| Compound | Symmetry | System | Theory | Result |
|---|---|---|---|---|
| Be$_{16}$BC$_{7}$ | P4/mmm | - | r²SCAN | calculated E$_{g}$ 0.0 eV |
| Zr$_{2}$N | I4$_{1}$/amd | - | r²SCAN | mean atomic volume 16 Å^3/atom |
| TcO$_{3}$ | Pm-3m | - | r²SCAN | enthalpy of formation -1.4 eV atom⁻¹ |
| Cu4Si | I4/m | - | r²SCAN | enthalpy of formation -0.1 eV atom⁻¹ |
| type-II clathrate Ge | - | no spin | HSE06 | calculated E$_{g}$ 1.4 eV |
| NaLiTlBi | F-43m | - | HSE06 | calculated smallest direct gap 0.26 eV |
| NaGaSnO$_{4}$ | Pnma | - | r²SCAN | B$_{0}$ 138 GPa |
| HgGe$_{4}$Si$_{3}$O$_{12}$ | P6$_{3}$ | - | HSE06 | calculated E$_{g}$ 4.8 eV |
| MgRh$_{2}$TiO$_{6}$ | R3 | - | PBEsol | average linear CTE at 300 K from full quasi-harmonic PBEsol calculations 5.7 ×10⁻⁶ K⁻¹; fraction of the positive contribution to thermal expansion canceled by modes with negative Grüneisen parameters at 300 K (PBEsol) 3 % |
| rock-salt MgS | Fm-3m | temperature: 300 | Boltzmann equation in r2SCAN+rVV10 | average lattice thermal conductivity at 300 K from the Boltzmann transport equation with r2SCAN 19.05 W/(m·K); vdW-corrected r2SCAN phonon thermal conductivity κ$_{ph}$ in the direction of poorest heat conduction at 300 K 19 W/(m·K); κ$_{ph}$ anisotropy ratio (max/min, 300 K, r2SCAN-BTE) 1.00; mean ratio of phonon line width to phonon frequency at 300 K (DFT-BTE, r2SCAN) 1.21 %; r2SCAN BTE coherent share of κ$_{lat}$ at 300 K 0.98 % |
| Mg$_{2}$VCO$_{2}$ | I4/mmm | - | r²SCAN | mean atomic volume 9 Å^3/atom |
| VWO$_{4}$ | Pc | - | r2SCAN+U+rVV10 | largest atomic magnetic moment 1.59 μB; saturation magnetization 0.54 T |
| TaReO$_{6}$ | P1 | - | r2SCAN+rVV10 | enthalpy of formation -2.2 eV atom⁻¹ |
| LiCuSb | P63mc | - | r²SCAN | enthalpy of formation -0.3 eV atom⁻¹ |
| PdPS | Pbcn | - | r2SCAN+rVV10 | mean atomic volume 18 Å^3/atom |
| AlTe | P-3m1 | - | r2SCAN+rVV10 | mean atomic volume 32 Å^3/atom |